Computed values

PBE0-D3(BJ) gives the gas-phase reaction MoHF5 → MoF4 + HF (remark: not checked against measurements; the products need a change of spin) a ΔH^‡(298 K), single step of 70.3 kJ mol⁻¹ and a Δ‡S (one step, 298 K, 1 bar) of 8 J/(mol K).
rev-vdW-DF2 gives Ti in place of one Si atom 4.6 Å below the Si/Ti-terminated C54-TiSi2(131) surface (axes a < b < c) a signed vertical distance of Ti above the clean slab's top atoms of -4.68 Å, a Ti off-centering distance of 0.11 Å, a distance of the titanium atom from the nearest neighboring titanium atom of 2.59 Å, a shortest d(Ti–Si) of 2.61 Å, an atoms-in-molecules (AIM) charge of titanium of 0.85 e and a maximum displacement of the host atoms of 0.11 Å.
r2SCAN ΔSCF on r2SCAN+rVV10 geometries gives a surface O atom (bonded to H and 2 Hf, and to Hf of the adsorbate; donating an H bond to O; 2.5 Å below the adsorbate-free surface's top heavy atom) beside intact adsorbed HfF4 on amorphous HfO₂ with 6.7 OH groups/nm² (θ = 0.84 nm⁻²) (remark: its lab check passed, but had no case like this; one small patch, and a learned potential made the glass) a binding energy E_b of the oxygen 1s level with respect to the vacuum level of the surface without adsorbates (calibrated to one measured line) of 535.72 eV, a ΔE_B(O 1s) relative to the substrate line of 1.37 eV, an initial-state component of the O 1s binding energy shift with respect to the substrate line of 0.75 eV and an O 1s XPS shift due to final-state effects, measured from the substrate's own peak of 0.62 eV.
GGA-PBEsol gives Fe on the Ga site (Fe_Ga) in rhombohedral IGZO (ZnInGaO₄) [R3m, #160] (ordered structure, neutral charge state, 5 unpaired electrons) an on-site IFC of Fe (softest axis) of 13.7 eV/Å², an intermediate principal on-site spring constant k_mid of iron of 18.0 eV/Å² and an on-site force constant of Fe along the stiffest direction of 18.0 eV/Å².